At the r²SCAN level, Au4Sn3 [I-43d] shows a modulus of elasticity in shear of 6.3 GPa, a modulus of elasticity of 18.4 GPa, a transverse contraction ratio of 0.47, a ρ$_{calc}$ of 12.7 g/cm^3, a K of 87.6 GPa and an elastic anisotropy (universal index) of 5.0.